Simulation summary

At the DFT-PBE level, CsCl-type cesium iodide (#221) shows an a of 4.670 Å, a mass density of 4.236 g/cc and a mean NN distance of 4.044 Å. Measurements on it find a = 4.57 Å (CsCl type, 298 K) and a density of 4.51 g/cm³ (CsCl type).